Computed values

Task: estimate the DFT (PBEsol) result for EuHg3 (0001) in P6_3/mmc, No. 194 (5.0 Å thin film) (remark: not the ground state).
Answer: E_surf 0.6 J m-2